glassy Zn0.56Ge0.24In0.2Ox
functional: r2SCAN+rVV10
remark: a learned potential made the glass
minimum thermal conductivity at 300 K (Cahill-Pohl model): 0.89 W m-1 K-1
Cahill minimum lattice thermal conductivity κ_min at high temperature: 0.99 W m-1 K-1
longitudinal sound velocity: 4.81 km s⁻¹
shear wave velocity: 2.43 km s⁻¹

glassy silicon aluminum oxynitride (Si0.94Al0.06O1.609N0.24)
functional: r2SCAN+rVV10
remark: a learned potential made the glass
minimum thermal conductivity at 300 K (Cahill-Pohl model): 1.2 W m-1 K-1
Cahill minimum lattice thermal conductivity κ_min at high temperature: 1.4 W m-1 K-1
longitudinal sound velocity: 6.55 km s⁻¹
shear wave velocity: 3.89 km s⁻¹

glassy silicon aluminum oxynitride (Si0.62Al0.38O0.724N0.724)
functional: r2SCAN+rVV10
remark: a learned potential made the glass
minimum thermal conductivity at 300 K (Cahill-Pohl model): 1.5 W m-1 K-1
Cahill minimum lattice thermal conductivity κ_min at high temperature: 2.0 W m-1 K-1
longitudinal sound velocity: 8.65 km s⁻¹
shear wave velocity: 4.95 km s⁻¹

glassy C0.53Si0.26N0.14O0.07 (mass density 2.955 g cm⁻³)
functional: r2SCAN+rVV10
remark: a learned potential made the glass
minimum thermal conductivity at 300 K (Cahill-Pohl model): 1.7 W m-1 K-1
Cahill minimum lattice thermal conductivity κ_min at high temperature: 2.8 W m-1 K-1
longitudinal sound velocity: 10.6 km s⁻¹
shear wave velocity: 5.99 km s⁻¹

glassy Ge0.32Te0.28Sb0.26Se0.14
functional: r2SCAN+rVV10
remark: a learned potential made the glass; its conductivities tend to be high
minimum thermal conductivity at 300 K (Cahill-Pohl model): 0.30 W m-1 K-1
Cahill minimum lattice thermal conductivity κ_min at high temperature: 0.31 W m-1 K-1
longitudinal sound velocity: 2.57 km s⁻¹
shear wave velocity: 1.42 km s⁻¹

amorphous Ge32Sb32Se36
functional: r2SCAN+rVV10
remark: a learned potential made the glass; its conductivities tend to be high
minimum thermal conductivity at 300 K (Cahill-Pohl model): 0.34 W m-1 K-1
Cahill minimum lattice thermal conductivity κ_min at high temperature: 0.35 W m-1 K-1
longitudinal sound velocity: 2.77 km s⁻¹
shear wave velocity: 1.53 km s⁻¹

glassy Si0.57K0.3P0.13Ox
functional: r2SCAN+rVV10
remark: a learned potential made the glass
minimum thermal conductivity at 300 K (Cahill-Pohl model): 0.79 W m-1 K-1
Cahill minimum lattice thermal conductivity κ_min at high temperature: 0.86 W m-1 K-1
longitudinal sound velocity: 4.46 km s⁻¹
shear wave velocity: 2.59 km s⁻¹

glassy Al0.39Hf0.25Sr0.21Y0.15Ox
functional: r2SCAN+rVV10
remark: a learned potential made the glass
minimum thermal conductivity at 300 K (Cahill-Pohl model): 0.94 W m-1 K-1
Cahill minimum lattice thermal conductivity κ_min at high temperature: 1.1 W m-1 K-1
longitudinal sound velocity: 5.17 km s⁻¹
shear wave velocity: 2.76 km s⁻¹